DFT results

crystal  case  functional  remark  Fe–Al bond-stretching stiffness for each of the 3 Al atoms closest to Fe [eV/Å²]  Fe–Al stretching force constant for the 4th nearest Al atom [eV/Å²]  Fe–Sb bond-stretching stiffness for each of the 3 Sb atoms closest to Fe [eV/Å²]  bond-stretching force constant k between Fe and its 4th through 6th closest Sb atoms [eV/Å²]
AlSb  iron interstitial, charge state +1, 3 unpaired electrons  DFT (PBEsol)  sensitive to a small gap between the defect's levels  1.3  1.2  0.4  0.2